Calculated properties

Q: What does r²SCAN give for a suspended (001)-oriented film, 1.14 nm in thickness, of TaP (space group I4₁md, no. 109) (8 atomic planes, different top and bottom terminations (top: Ta), ordered array of 9 H adatoms per nm² on the upper surface) (remark: not checked against measurements; for the clean film: magnetic here, unlike the bulk, perhaps spuriously)?
A: The adsorption energy per H atom (against ½ H2, negative if bound, without zero-point energy) is -1.06 eV.